DFT results

Formula	Symmetry	Case	Theory	ΔHf of the defect at EF = E_VBM + Eg/2 in its most favorable growth limit [eV]
Ca2P2Se6	R-3	Si on P's site	the study of a defect (r²SCAN+rVV10, against HSE06's band edges)	0.51